First-principles data

## Cs2AgBiF6 (Fm-3m)
optB86b-vdW results
ΔHf: -2.4 eV per atom

## FeNbSb half-Heusler, Co substitutional on Fe
the study of a defect (r²SCAN, against HSE06's band edges) results
defect formation energy E_f (EF at midgap, most favorable chemical potentials): -0.31 eV

## Ca3SnTe4 (Cmmm), (201) surface
r²SCAN+rVV10 results
surface energy per unit area: 0.4 J/m²

## Zn16Si16As15P16N (C2), no spin
r²SCANh results
theoretical bandgap energy: 1.9 eV

## orthorhombic MoB (Pmma)
r2SCAN meta-GGA results
volumetric mass density: 7.81 g/cc
formation energy with respect to competing phases: 473 meV atom⁻¹
cohesive energy (E_coh): 5.96 eV per atom
density of states at the Fermi energy: 0.70 per eV per atom
experiment: MoB (α, tetragonal, I41/amd): density 8.77 g/cm³ (theoretical density)

## (100) orthorhombic InYS3 surface (Pnma)
r2SCAN meta-GGA results
surface energy per unit area: 0.2 J/m²

## LiMnZn6 (P4/mmm), (112) surface
r2SCAN meta-GGA results
ΔE_ads of undissociated H2O at the r²SCAN level: -0.56 eV

## tetragonal MnCu16Ca15O32 (I4/mmm)
r²SCAN+U results
volumetric mass density: 4.87 g/cc
formation energy with respect to competing phases: 51 meV atom⁻¹

## olivine-type ZnLi2Cl4
r²SCAN+rVV10 results
volumetric mass density: 2.64 g/cc
formation energy with respect to competing phases: -2 meV atom⁻¹
cohesive energy (E_coh): 3.28 eV per atom

## (001) monoclinic Cu2VO7P surface (Cc)
r²SCAN+U+rVV10 results
remark: may be polar
surface energy per unit area: 0.8 J/m²

## β-NaFeO2-type ZnGeN2
r2SCAN meta-GGA results
m*_DOS,e: 0.20 mₑ
DOS effective mass md* for holes: 1.70 mₑ
minimum energy separation to the next conduction band for states near the CBM: 2.44 eV
minimum directional electron effective mass: 0.19 mₑ
largest principal value of the conduction-band effective mass tensor: 0.22 mₑ
abs(Ec↑ − Ec↓): 0.00 eV

## orthorhombic Y2CaO4 (Pnma)
a search for surface states (r²SCAN) results
theoretical combined extension of occupied and unoccupied surface states into the gap: 0.11 eV
theoretical extent of occupied surface states into the band gap: 0.05 eV
theoretical extent of unoccupied surface states into the band gap: 0.06 eV

## monoclinic Au13Pd3 (C2/m)
r2SCAN meta-GGA results
volume: 17 Å^3/atom

## monoclinic K4Pt2C4H (Cm)
r²SCAN+rVV10 results
volume: 21 Å^3/atom

## monoclinic MoBa3O6 (P2_1/c)
r²SCANh results
theoretical min. direct gap: 3.49 eV
volumetric mass density: 5.98 g/cc
formation energy with respect to competing phases: 24 meV atom⁻¹

## tetragonal AlMg2AgTe4 (I-42m), neutral Te monovacancy, tellurium chemical potential at its upper limit
r²SCAN+rVV10 results
formation enthalpy: 3.1 eV